First-principles data

According to PBEsol, HfN₄Ti₃ (C2/m) has a lattice constant a of 10.03 Å, a lattice constant b of 3.035 Å, a lattice constant c of 5.270 Å, a density of 7.946 g/cm³, a mean distance to the nearest neighbour of 2.100 Å and a β of the conventional cell of 99.92 °.

According to PBEsol, CHfNW (P3m1) has a bulk modulus of 315 GPa.

At the r2SCAN+D3(BJ) level, Hf2ZrTiS8 (P2/m) shows a lattice constant a of 8.499 Å, a lattice constant b of 3.591 Å, a lattice constant c of 8.537 Å, a density of 4.806 g/cm³, a mean distance to the nearest neighbour of 2.496 Å and a β of the conventional cell of 93.60 °.

According to rVV10, Li replacing Ge (site 1 of 2) in Ge₂SbScTe₅ (P3m1) (12.5% Li) has a computed widest gap near the Fermi level of 0.566 eV and a computed gap between filled and empty levels of 0.000 eV.

According to r2SCAN+D3(BJ), a 2D sheet of In₂SeTe (R3m) (2 layers) has a hole mass (harmonic mean over directions) of 1.598 m_e.

According to PBEsol, Se replacing Br in potassium hexabromoosmate (Fm3̄m) (1 in 24) (remark: doubtful: the result may have an error that comes from the set-up or the analysis) has a density of states within about 0.4 eV of the Fermi level of 0.448 states/eV per atom.

At the PBE+D3(BJ) level, a 2D sheet of FeNbSe₄ (Cm) (2 layers) (remark: doubtful) shows a density of states at the Fermi level of 0.294 states/eV per atom.

As measured, undoped KTa0.5Nb0.5O3 (alloy) has a band gap of 3.6 eV. According to optB88-vdW, Cl replacing O (next to 2 Ta) in K₂NbO₆Ta (P4/mmm) (1 in 18) has a computed widest gap near the Fermi level of 1.602 eV and a computed gap between filled and empty levels of 0.000 eV.

According to PBEsol, a (010)-oriented Si₄TiZr surface (Amm2) (5.4 Å film) has a mean distance to the nearest neighbour of 2.507 Å, a distance between the film's outermost nuclei of 3.872 Å and a shortest distance between two atoms of 2.381 Å.

At the PBE level, a (110)-oriented chalcopyrite copper aluminum disulfide surface (I4̄2d) (5.7 Å film) shows a surface energy of 0.46 J/m2.

According to PBE+D3(BJ), a 2D sheet of MoSSe (P3̄m1) (1 layer) has an energy of formation of -0.74 eV/atom.

At the LDA level, Sb replacing Ge (3-fold site) in CGeSiSn (R3m) (1 in 8) shows a substitution energy of 0.94 eV.

At the r2SCAN+D3(BJ) level, a sheet of NbWS4 (Cm) (2 layers) shows a cleavage energy of 0.50 J/m2.

According to rev-vdW-DF2, CdHgS2 (P3m1) has a volume of 26.4 Å³/atom.

According to r2SCAN+rVV10, Sn replacing Al in zinc aluminate spinel (1 in 8) (remark: doubtful: it includes the strain energy of another functional's geometry) has a substitution energy of 7.09 eV.

At the LDA level, S replacing P in Cu₃P₄Zn₃ (P4̄3m) (25% S) shows a density of states within about 0.4 eV of the Fermi level of 0.328 states/eV per atom.